First-principles data

Ge2NaO6Tm in C2/c by DFT-r2SCAN => electron mass (at 7° from the normal to the ab plane) 0.38 m_e, electron mass (at 7° from a) 0.44 m_e, electron mass (along b) 0.50 m_e
F8RaSc2 in C2/m by DFT-r2SCAN => electron mass (at 10° from c) 2.6 m_e, electron mass (at 10° from the normal to the bc plane) 12 m_e
AlKMn3O8 in Cm by r2SCAN+U => electron mass (along b) 3.9 m_e, electron mass (along a) 14 m_e
CEu2GeO7 in P-1 by DFT-r2SCAN => electron mass (at 15° from c) 24 m_e, electron mass (at 23° from [1−11]) 39 m_e